- SrCu2Ga (R-3m, rhombohedral): RPBE (remark: not checked against measurements) total EPC strength λ 0.520, transport electron-phonon coupling constant λ_tr along a 0.550, transport electron-phonon coupling constant λ_tr along c 0.623, ω_log 8.70 meV
- inverse spinel zinc orthostannate (P4_122, tetragonal), silicon replacing zinc, Wyckoff 4c, CN = 4 (O), d_avg = 1.99 Å, μ_i = μ_i(elemental phase): rev-vdW-DF2 with HSE06 band edges (remark: not checked against measurements) formation energy ΔE_f with the Fermi level at the center of the bandgap -4.25 eV, most stable charge state with the Fermi level at midgap 2 e
- process SnHF2(g) + e⁻ → SnF2(g) + H⁺(g) + 2e⁻: B2GP-PLYP-D3(BJ)//ωB97X-D3(BJ) (remark: not checked against measurements) 0 K thermochemical threshold energy 14.26 eV
- a-Ta2O5 film with TiN(001) top and bottom electrodes and 5.2 × 10¹⁴ extra O atoms/cm², interface index 1: LAK (remark: one small model of the interface; the same calculation in HSE06 failed its lab check on electron barriers) Φ_B,p at the metal/oxide interface 2.74 eV
- tetragonal (P42/nmc) Hf0.5Zr0.5O2 with Ge on 3.12% of the cation sites and uncompensated vacancies on 3.12% of the O sites, stress-free, one quasi-random Zr16Hf15GeO62 cell: DFT-LDA (remark: not checked against measurements) short lattice constant of the pseudocubic cell 5.018 Å, intermediate-length cell edge in the pseudocubic setting 5.021 Å, longest pseudocubic lattice parameter 5.099 Å
- amorphous-phase InGaZnO4, O atom (bonded to 1 Ga and 2 Zn; to 2 Ga and 2 Zn without the defect; 1.68 Å from the defect) at interstitial H (charge -1; as a hydroxyl; nearest metals Ga at 2.2 Å, Zn at 2.3 Å, Ga at 2.7 Å, Ga at 2.7 Å and In at 3.0 Å): r2SCAN meta-GGA (remark: not checked against measurements; a learned potential made the glass; metals trap two of the electrons, and in HSE06 such forms are almost never as stable as charge +1; without the cell's charged background, about 0.2 eV higher per unit of positive charge; with the core hole its sign may differ) O 1s BE shift (initial state only) vs. mean O BE of the defect-free film -0.17 eV, initial-state O 1s core-level shift (CLS) from the same atom's binding energy in the pristine structure -0.34 eV
- tantalum nitride (TaN) (P-6m2, hexagonal), diffusion of interstitial helium, highest-energy TS for 3D migration, He coordination: 2 Ta + 3 N: r2SCAN meta-GGA lower local-mode energy ħω_⊥ of helium transverse to the path (frozen host) 99 meV, higher vibrational energy ħω of He perpendicular to the migration path (host atoms fixed) 182 meV
- YPd2Al (P6_3/mmc, hexagonal), crystal structure from r2SCAN: HSE06 + Boltzmann transport with a constant mean free path (remark: not checked against measurements) transverse orbital magnetoresistance Δρ/ρ at Bλ = 100 T nm (averaged over three axes) 2.3 %, transverse orbital magnetoresistance Δρ/ρ at Bλ = 1000 T nm (averaged over three axes) 44 %, relative resistivity change from orbital motion in a longitudinal magnetic field, averaged over three axes at Bℓ = 100 T nm 1.2 %, relative resistivity change from orbital motion in a longitudinal magnetic field, averaged over three axes at Bℓ = 1000 T nm 17 %
- vacancy-compensated Cr-doped Pca2₁ ZrO2, Cr on 18.8% of cation sites and vacancies on 4.69% of O sites, cell and ions relaxed to zero stress, single Zr26Cr6O61 SQS cell: r2SCAN+rVV10 (remark: the polar phase is strongly distorted) mass per unit volume 5.732 g/cm3, ω_eff of the polar phonons 278 1/cm
- P42/nmc-phase HfO2 whose cation sites are 12.5% Gd and whose O sites are 3.12% vacant, the vacancies compensating the dopant, cell and ions relaxed to zero stress, single Hf28Gd4O62 SQS cell: r2SCAN+rVV10 (remark: the tetragonal cell is distorted, and is tetragonal only on average; the cell is held, and may deform if free) average transverse effective charge Z*_T of Gd 4.02 e, average transverse effective charge Z*_T of Hf 5.20 e, average transverse effective charge Z*_T of O -2.61 e
- the reaction Si3H8* + Cl* → SiH3SiH2SiH2* + HCl* on Si-terminated C54-TiSi2(111) precovered with 10.3 Cl per nm², 1.36 nm² cell: r2SCAN+rVV10//rev-vdW-DF2 (remark: not checked against measurements; the surface itself rearranges; the layer rearranges into a lower form than its reference; an adsorbed state may be short-lived; it may split as it lands; the layer has a lower arrangement that the search missed; may include a further rebuilding of the surface) surface reaction energy ΔE, each adsorbate in its own cell 0.92 eV
- tungsten (W) (Im-3m, cubic), freestanding (110) thin film (t = 2.92 nm), 13-atomic-layer film with current flowing along [1-1-1] at 300 K: RPBE on rescaled r2SCAN geometries (remark: not checked against measurements) width-normalised ballistic conductance for a chemical potential shift of -0.2 eV 32.9 G₀/nm, width-normalised ballistic conductance for a chemical potential shift of -0.1 eV 33.1 G₀/nm, width-normalised ballistic conductance for a chemical potential shift of +0.1 eV 39.1 G₀/nm, width-normalised ballistic conductance for a chemical potential shift of +0.2 eV 42.5 G₀/nm
- monoclinic hafnium oxide (P2_1/c, monoclinic), fluorine-fluorine pair (F_i–F_O), charge -1, spin 1/2, on the O site with 3 Hf at a mean 2.08 Å, about C1 symmetry, nucleus: Hf with 7 O at 2.05 to 2.26 Å, 3.42 Å from the atom with the most spin: HSE06 hybrid DFT ∫(ρ↑ − ρ↓) dV over the atom's Voronoi cell 0.015 electrons, PAW-sphere s spin population of the atom 0.001 electrons, d-orbital spin population in the atom's PAW sphere 0.015 electrons
- wurtzite ZnO with Na on 4.17% of the cation sites and Y on 4.17% of the cation sites, stress-free, one quasi-random Zn44Na2Y2O48 cell: r2SCAN+rVV10 volume per cation site 24.01 Å³, c/a axial ratio 1.591, mean u parameter 0.3839
- reaction SiF* + H* → HF* + Si* on Si-terminated tetragonal MoSi2(112): rev-vdW-DF2 F–Si distance in the transition state, breaking bond 2.17 Å, F–H distance in the transition state, forming bond 1.02 Å, ν_imag of the transition state (magnitude, slab frozen) 55 1/cm, net atomic Bader charges summed over the adsorbate in the transition state 0.24 e, zero-point energy contribution to the forward activation barrier -0.03 eV
- reaction hfac* → CHC(CF3)O* + CF3CO* on Ru(0001), hfac: hexafluoroacetylacetonate: harmonic transition-state theory on RPBE//rev-vdW-DF2 lg(k_fwd/s⁻¹) at 200 °C 8.8, lg(k_fwd/s⁻¹) at 300 °C 9.7, lg(k_fwd/s⁻¹) at 400 °C 10.3, log10 of the site-normalized backward rate constant in s⁻¹ at unit coverages, 300 °C 5.5
- W(CO)6 on Si-terminated tetragonal WSi2(112): r2SCAN+rVV10//rev-vdW-DF2 (remark: the same calculation in rev-vdW-DF2 missed its lab check on binding energies) harmonic Gibbs free energy of adsorption at 10 Pa and 200 °C 0.49 eV, harmonic Gibbs free energy of adsorption at 10 Pa and 300 °C 0.79 eV, harmonic Gibbs free energy of adsorption at 10 Pa and 400 °C 1.08 eV
- pyridine on clean Rh(111), molecular adsorption, coverage 1.01 nm⁻²: vdW-DF2 (remark: the same calculation in r2SCAN+rVV10 missed its lab check) adsorption energy, negative when adsorption is favourable -0.75 eV
- silicon (Si) (Fd-3m, cubic), (100) facet, reconstructed surface, 7.69 × 7.69 Å in-plane cell, 19.0 Å slab cut between planes separated by 1.36 Å, silicon site 0.71 Å deeper than the outermost atom: r2SCAN meta-GGA net Bader charge -0.37 e, minimum Si-Si distance 2.331 Å
- 11-cation-layer free-standing (210) slab of NaCl-type MgO (Fm-3m), bare surfaces: r2SCAN+rVV10 (remark: not checked against measurements) E_surf (mean of both faces) 2.1 J/m2, energy relative to the bulk rock salt (Fm-3m) phase 458.2 meV per cation, unsigned vacuum potential jump ΔV_vac between opposite faces 0.00 eV
- reaction Co(Cp)* + H* → Co* + CpH* on Co/Si-terminated CoSi(100): RPBE//rev-vdW-DF2 (remark: the saddle is only one stage's, and another may be higher; DFT didn't follow the whole path) activation energy E_a (reference: reactants adsorbed separately) 3.12 eV
- a-InZnO (In:Zn = 1:5), O atom (bonded to 1 In and 3 Zn; 2.84 Å from the defect) at an O vacancy (charge 0; the missing O was bonded to 4 Zn; nearest metals Zn at 1.7 Å, Zn at 1.9 Å, Zn at 2.1 Å, Zn at 2.8 Å and Zn at 2.9 Å): LAK on r2SCAN geometries (remark: such values missed their lab check; a learned potential made the glass; it may ionize in a larger cell) ¹⁷O quadrupolar coupling constant C_Q -1.32 MHz
- the aqueous half-reaction [Mn(OH)3(H2O)3] + e⁻ ⇌ [Mn(OH)3(H2O)]⁻ + 2 H2O: r2SCAN-D4/SMD//B3LYP-D4 with no outer waters and a literature proton hydration energy (remark: the same calculation in ωB97M-V/SMD missed its lab check; the method's mean absolute error on like measurements is 0.26 V) standard reduction potential on the SHE scale -0.74 V
- the gas-phase reaction GaH2(SMe) → GaH2 + SMe: ωB97M(2)//PBE0-D3(BJ) (remark: not checked against measurements) bond dissociation energy at 298 K (as an enthalpy) 349.8 kJ mol⁻¹